We ran r²SCAN on Ti2MnRh2CuAl2 [P-4m2] and found that its plasma frequency is 3.21 eV, its rms Fermi velocity is 4.16 ×10⁵ m/s, its resistivity times mean free path is 20.8 ×10⁻¹⁶ Ω m², its lowest plasma frequency is 2.97 eV, its highest plasma frequency is 3.32 eV and its resistivity times mean free path along best axis is 20.1 ×10⁻¹⁶ Ω m².
We ran r²SCAN on Ca5ZnGa2 [I4/mcm] and found that its plasma frequency is 2.32 eV, its rms Fermi velocity is 3.11 ×10⁵ m/s, its resistivity times mean free path is 30.3 ×10⁻¹⁶ Ω m², its lowest plasma frequency is 2.14 eV, its highest plasma frequency is 2.66 eV and its resistivity times mean free path along best axis is 25.1 ×10⁻¹⁶ Ω m².
We ran r²SCAN on Mg2Pt3In2 [R-3m] and found that its plasma frequency is 5.31 eV, its rms Fermi velocity is 9.31 ×10⁵ m/s, its resistivity times mean free path is 17.0 ×10⁻¹⁶ Ω m², its lowest plasma frequency is 2.56 eV, its highest plasma frequency is 6.25 eV and its resistivity times mean free path along best axis is 12.5 ×10⁻¹⁶ Ω m².
We ran r²SCAN on Ba3CrN3 [Cmcm] and found that its plasma frequency is 1.25 eV, its rms Fermi velocity is 1.90 ×10⁵ m/s, its resistivity times mean free path is 66.1 ×10⁻¹⁶ Ω m², its lowest plasma frequency is 1.14 eV, its highest plasma frequency is 1.37 eV and its resistivity times mean free path along best axis is 57.2 ×10⁻¹⁶ Ω m².
We ran r²SCAN on MgZn2Al [P4/mmm] and found that its plasma frequency is 9.32 eV, its rms Fermi velocity is 13.6 ×10⁵ m/s, its resistivity times mean free path is 7.92 ×10⁻¹⁶ Ω m², its lowest plasma frequency is 9.07 eV, its highest plasma frequency is 9.79 eV and its resistivity times mean free path along best axis is 7.27 ×10⁻¹⁶ Ω m².
When Na4ThNp3S8 [R-3m] is calculated with r²SCAN, the plasma frequency is 1.35 eV, the rms Fermi velocity is 2.17 ×10⁵ m/s, the resistivity times mean free path is 66.3 ×10⁻¹⁶ Ω m², the lowest plasma frequency is 1.19 eV, the highest plasma frequency is 1.43 eV and the resistivity times mean free path along best axis is 59.8 ×10⁻¹⁶ Ω m².
We ran r²SCAN on LaNiRhGe2 [I-4m2] and found that its plasma frequency is 4.28 eV, its rms Fermi velocity is 4.98 ×10⁵ m/s, its resistivity times mean free path is 14.4 ×10⁻¹⁶ Ω m², its lowest plasma frequency is 3.68 eV, its highest plasma frequency is 5.30 eV and its resistivity times mean free path along best axis is 10.3 ×10⁻¹⁶ Ω m².
When Ba3Ag11 [Immm] is calculated with r²SCAN, the plasma frequency is 4.01 eV, the rms Fermi velocity is 6.96 ×10⁵ m/s, the resistivity times mean free path is 22.2 ×10⁻¹⁶ Ω m², the lowest plasma frequency is 3.51 eV, the highest plasma frequency is 4.67 eV and the resistivity times mean free path along best axis is 17.1 ×10⁻¹⁶ Ω m².
We ran r²SCAN on ordered TiFeRhIn0.5Al0.5 [P-4m2] and found that its plasma frequency is 2.82 eV, its rms Fermi velocity is 3.58 ×10⁵ m/s, its resistivity times mean free path is 24.1 ×10⁻¹⁶ Ω m², its lowest plasma frequency is 2.69 eV, its highest plasma frequency is 3.07 eV and its resistivity times mean free path along best axis is 21.3 ×10⁻¹⁶ Ω m².
When Fr2PbBi2 [C2/m] is calculated with r2SCAN+rVV10, the plasma frequency is 0.31 eV, the rms Fermi velocity is 2.06 ×10⁵ m/s, the lowest plasma frequency is 0.23 eV, the highest plasma frequency is 0.38 eV and the resistivity times mean free path along best axis is 774 ×10⁻¹⁶ Ω m².
When Y4CoGa12 [Im-3m] is calculated with r²SCAN, the plasma frequency is 3.73 eV, the rms Fermi velocity is 6.37 ×10⁵ m/s and the resistivity times mean free path is 23.7 ×10⁻¹⁶ Ω m².
We ran r²SCAN on NiInSn [F-43m] and found that its plasma frequency is 7.03 eV, its rms Fermi velocity is 10.5 ×10⁵ m/s and its resistivity times mean free path is 10.6 ×10⁻¹⁶ Ω m².